Within DFT (r2SCAN), Zn impurity at the Σ9 (114)[11̄0] symmetric tilt grain boundary in face-centered cubic Ir (Ir substitutional site, 2.7 Å off the boundary plane, 1 solute/1.25 nm²) (remark: this method missed its lab check) is found to have an impurity segregation energy with respect to the substitutional position in bulk Ir (negative = attractive) of -0.31 eV.
Within DFT (r2SCAN), cobalt at the coincidence-lattice interface between Ir(111) and the N-terminated (0001̄) face of wurtzite-structure AlN (Γ = 1/0.77 atoms/nm², 4:3 interface supercell, twisted by 30°, AlN lattice strained 1% and 1%) (remark: not checked against measurements; an idealized interface, with no sites tried inside the AlN) is found to have an E_seg,min (from a bulk Ir substitutional site, negative if bound) of -0.27 eV.